Calculated properties

At the derived from the study of a defect (r2SCAN, against HSE06's band edges), and from the study of self-trapping (r2SCAN, with the carrier's self-interaction removed) level, rhombohedral Li2Ga2TiGeO8 (R3) shows a cost of replacing a hole by a proton of -1.54 eV. According to r2SCAN meta-GGA, monoclinic Cu2Al2Te3S (C2) has an electronic permittivity by r2SCAN of 8.09. According to r2SCAN meta-GGA, orthorhombic lithium metaantimonate (Pnna) has a density of 5.42 g/cm³, an energy above competing phases of -51 meV/atom and a cohesive energy of 4.38 eV/atom. At the evGW0 level, tetragonal ordered BeSe0.5S0.5 (I-42d) shows a calculated band gap of 4.61 eV. According to r2SCAN+rVV10, monoclinic Na4P2Se6 (C2/m) has a bulk modulus of 21 GPa. According to r2SCAN meta-GGA, cubic Ti7NbN8 (Fm-3m) has a volume of 9.7 Å³ per atom. According to DFT (PBEsol), hexagonal BaGaAlO4 (P63) has a density of 4.64 g/cm³ and an energy above competing phases of 23 meV/atom. At the r2SCAN meta-GGA level, cubic ScHfFe4 (F-43m) shows a bulk modulus of 138 GPa. According to r2SCAN+rVV10, hexagonal CsHf3Te3 (P63/m) has a magnetic moment of 0.00 μB per atom. At the DFT (PBEsol) level, a dilute Cu impurity in monoclinic ScTi4N4 (C2/m) shows a heat of solution of Cu of 2.98 eV, a heat of solution of Cu at saturation of 3.12 eV, a change of volume by one atom of Cu of 0.6 Å³ and an excess of the heat at saturation over that from the element of 0.14 eV. According to r2SCAN+U, the (100) surface of tetragonal Cu2ZrO4 (I41/a) has a surface energy of 1.69 J/m². At the r2SCAN meta-GGA level, rhombohedral FePt3Ga4 (R3) (remark: the magnetic order is undecided) shows a largest atomic moment of 2.59 μB, a magnetisation of 0.00 T, a size of the spin polarisation at Fermi level of 0.00 % and a lead of parallel spins over the best other order of -3 meV per magnetic atom. According to r2SCAN meta-GGA, interstitial oxygen (O(i)) in monoclinic Ba5Sn2O9 (C2/m) has a binding energy of one added O atom of 0.81 eV, a volume that one added O atom takes up of 7.1 Å³ and a change of the cell's net moment with one O atom added of 0.00 μB. When TiSi2 (Fddd) is measured, the work function is 4 eV (approximate mid-value of reported values). At the r2SCAN meta-GGA level, the (10-10) surface of C40 titanium disilicide shows a work function of 3.82 eV. At the DFT (PBEsol) level, rhombohedral ordered SrTe0.4S0.6 (R-3m) (compare: mixture) shows a volume in PBEsol of 30.11 Å³ per atom and a formation energy in PBEsol of -1.982 eV per atom. According to r2SCAN meta-GGA, triclinic CuAl3TeS4 (P1) has a magnetic moment of 0.00 μB per atom.